First-principles data

BLYP run on BaAl4 in No. 139, +0.75% uniaxial strain parallel to [001] finished: volume = 25.7 Å³/atom